DFT results

formula, case, method, remark, transition level above valence band of β-Ga2O3 (+2/0) [eV]
oxygen vacancy (V_O) in the vicinity of the β-Ga2O3(-201)/amorphous SiO2 interface, "1.3 Å into the amorphous SiO2 from interface 2, at a site bonded to 2 Si", HISS, one site in one model; the same calculation in HSE06 missed its lab check, 4.08